Computed values

[TASK] interstitial H near the interface of HfO2 on GaN(0001), 5.1 Å into the GaN from interface 2, the N face, (000-1), of GaN against HfO2, bonded to 1 N at charge +1, bonded to 3 Ga at charge -1 (remark: one site in one model; one charge is only metastable; the same calculation in HSE06 missed its lab check): ε(+1/0) − E_VBM, GaN = 3.87 eV
[TASK] N_O near the Al2O3/GaN(0001) interface, 1.1 Å into the amorphous Al2O3 from interface 1, the Ga face, (0001), of GaN against Al2O3, at a site bonded to 2 Al + 1 Ga (remark: one site in one model; one charge is only metastable; includes a wider rearrangement of the stack; not converged with the cell's size; the same calculation in HSE06 missed its lab check): ε(+5/+4) − E_VBM, GaN = -1.54 eV
[HSE06 hybrid DFT] Si_N substitutional defect near the Si3N4/GaN interface, polar-face model, 3.9 Å into the GaN from interface 1, the Ga face, (0001), of GaN against Si3N4 (remark: one site in one model; a metastable level; includes a wider rearrangement of the stack; this method missed its lab check): ε(+2/+1) − E_VBM, GaN = 2.55 eV, ε(+1/0) − E_VBM, GaN = 2.55 eV
[HSE06 hybrid DFT] H-decorated V_N near the interface between Al2SiO5 and GaN(0001), 1.5 Å into the GaN from interface 1, the Ga face, (0001), of GaN against Al2SiO5 (remark: one site in one model; a metastable level; the passivant doesn't stay bonded at the defect; this method missed its lab check): ε(+1/0) − E_VBM, GaN = 1.88 eV
[HISS] an O vacancy near the interface of SiO2 on GaN(1-100), 4.5 Å into the amorphous SiO2 from interface 1, at a site bonded to 2 Si (remark: one site in one model; a metastable level in HSE06; not converged with the cell's size; the same calculation in HSE06 missed its lab check): ε(+2/+1) − E_VBM, GaN = 1.70 eV
[HISS] interstitial H near the interface of pseudomorphic Al0.5Ga0.5N on GaN(0001), 2.7 Å into the GaN from interface 1, the Ga face, (0001), of GaN against Al0.5Ga0.5N, bonded to 1 N at charge +1, bonded to 3 Ga at charge -1 (remark: one site in one model; one charge is only metastable; the same calculation in HSE06 missed its lab check): ε(+1/0) − E_VBM, GaN = 4.29 eV